DFT results

LiB2H7 (Fdd2) by PBE -> magnetic moment per atom 0.00 μB per atom
Ra2MgCl6 (Fm-3m) by r²SCAN0 -> magnetic moment per atom 0.00 μB per atom
UGeP (P4/nmm) by r²SCAN -> formation energy per atom -0.76 eV atom⁻¹
TlCaI3 (R-3) by HSEsol -> magnetic moment per atom 0.00 μB per atom
Ba2LuNbO6 (I4/m) by r²SCANh -> magnetic moment per atom 0.00 μB per atom
Cs2HgF4 (I4/mmm) by r²SCAN+rVV10 -> magnetic moment per atom 0.00 μB per atom
tetragonal zirconium(IV) oxide by an optimally tuned hybrid (PBE-based, with a spin-orbit correction) -> calculated direct–fundamental bandgap difference (optimally tuned hybrid functional) 0.08 eV
LiBa2Cd (Fm-3m) by r²SCAN -> mass density 4.10 g/cm3, decomposition energy ΔEd (compound minus competing phases) 31 meV/atom, cohesion energy 1.85 eV atom⁻¹, N(EF) 1.07 per eV per atom
KCaBi (P4/nmm) by G0W0 from r²SCAN, before the exciton -> calculated QP gap Eg (G₀W₀, no e–h interaction) 1.92 eV
defect chalcopyrite HgAl2S4 by r²SCAN -> calculated min. direct gap 2.61 eV
NaSrCu2F7 (C2/c) by r²SCAN -> formation energy per atom -2.69 eV atom⁻¹
monoclinic ScOF (P21/c) by DD-r²SCANH -> calculated electronic band gap 7.93 eV
ruthenarsenite (ruthenium monoarsenide) by r²SCAN+rVV10 -> mass density 9.69 g/cm3, decomposition energy ΔEd (compound minus competing phases) 30 meV/atom, cohesion energy 5.20 eV atom⁻¹, N(EF) 0.17 per eV per atom
KLiMnSe2 (I-4m2) by r²SCAN -> highest magnetic moment on any atom 4.19 Bohr magnetons, spontaneous magnetization 0.00 T, energy change from FM to the most stable non-FM ordering -112 meV per magnetic atom
BaNi(CO3)2 (P-31c) by r²SCAN -> magnetic moment per atom 0.00 μB per atom
Li3Tl2Al2F11 (P1) by r²SCAN -> mass density 4.89 g/cm3, decomposition energy ΔEd (compound minus competing phases) 67 meV/atom, cohesion energy 4.60 eV atom⁻¹